Simulation summary

compound; space group; functional; E_ads(H) from an ML potential on its own relaxed geometry without DFT relaxation [eV]; E_ads(O) from an ML potential on its own relaxed geometry without DFT relaxation [eV]; E_ads of CO (MLIP energy and geometry, no DFT relaxation) [eV]
BaPtBi(10-11); P-6m2, No. 187; learned potential, on a structure that it relaxed and DFT didn't; -0.28; -0.15; -1.35